Calculations on Fe4Co8Ga3Si (space group R-3m) with r2SCAN yield a bulk modulus B0 of 213 GPa. Calculations on Sc₄C₂Se (space group R3̄m) with r2SCAN yield a bulk modulus B0 of 93 GPa. Calculations on BaSrMgSi2O7 (space group P21) with a calculation of Ce³⁺'s light (r2SCAN+U ΔSCF and a learned potential's force constants) yield a bandwidth of each component of the Ce³⁺ emission doublet at 300 K of 165 meV. With r2SCAN+rVV10, we obtain for YBi3S6 (space group P21/m) a volumetric mass density of 6.02 g/cc, a ΔE vs. competing phases of 19 meV per atom and a cohesive energy of 3.97 eV/atom. Calculations on KAu₄Sn₆ (space group Fddd) with r2SCAN yield a magnetization M of 0.00 μB/atom. With r2SCAN+rVV10, we obtain for Ti₆ON₂ (space group Pnnm) a computed band gap of 0.00 eV. With r2SCAN, against HSE06's band edges, we obtain for interstitial Ni in Cu2ZnGeTe4 (space group I-4) a donor level below the CBM of 0.25 eV and an energy separation between the deepest defect level and the nearest band edge of 0.25 eV. With r2SCAN+U+rVV10, we obtain for Cu₈V₇WO₃₂ (space group P1) a formation enthalpy of -1.52 eV/atom. Calculations on SnSb₂Te₃ (space group P3m1) with r2SCAN+rVV10 yield a magnetization M of 0.00 μB/atom. With TASK, we obtain for Ga2TiO5 (space group Cmcm) a computed direct–fundamental bandgap difference (TASK) of 0.09 eV. With PBE0, we obtain for Ca₇MgZr₈(BO₃)₁₆ (space group R3̄) (treated as non-magnetic) a computed band gap of 7.07 eV. Calculations on NiSc24Se24S23 (space group P1) with r2SCAN yield a modulus of elasticity in shear of 28 GPa and an elastic modulus of 70 GPa. With HSE06+D3, we obtain for AgZn₂AlTe₄ (space group I4̄2m) a magnetization M of 0.00 μB/atom. Calculations on Ba₄Nb₂WO₁₂ (space group R3m) with r2SCAN yield a modulus of elasticity in shear of 62 GPa and an elastic modulus of 158 GPa. With r2SCAN, we obtain for TlCuPS₃ (space group P2₁/c) a formation enthalpy of -0.44 eV/atom. With r2SCAN, we obtain for W₇Mo (space group R3̄m) a volumetric mass density of 18.08 g/cc, a ΔE vs. competing phases of -1 meV per atom, a cohesive energy of 7.68 eV/atom and a N(EF) of 0.37 per eV per atom. With r2SCAN, we obtain for Sc₁₅CoGe₃₂ (space group Cm) a mean atomic volume of 18.2 Å3/atom. Calculations on the (111) surface of SbB₃O₆ (space group C2) with r2SCAN+rVV10 yield a surface energy per unit area of 0.79 J m-2. With the study of doping limits (r2SCAN, against HSE06's band edges), we obtain for Ti2Sn3O10 (space group Cmm2) a Fermi-level limit for hole doping, measured upward from the top of the valence band of 1.43 eV and an upper limit of the Fermi level under n-type doping, measured down from the CBM of -0.13 eV. Calculations on LuYO₂(O₂) (space group Cm) with r2SCAN+U, at the ground state's structure yield an estimated energy of the trivalent cerium 5d state below the bottom of the conduction band of 0.49 eV. Calculations on PdSiS3 (space group C2/m) with HSE06 yield a computed band gap of 2.33 eV. Calculations on Ca₂MnTaO₆ (space group P1̄) with r2SCAN yield a maximum on-site magnetic moment of 3.25 μB, a μ0M of 0.00 T and an energy by which FM order is favored over the best competing order of -9 meV per magnetic atom. With r2SCAN+rVV10, we obtain for Cd(C4H3O2N2)Cl·H2O (space group P21/c) a bulk modulus B0 of 23 GPa. With r2SCAN+rVV10, we obtain for the (031) surface of Dy₃Cu₆Sn₅ (space group Immm) a surface energy per unit area of 1.23 J m-2.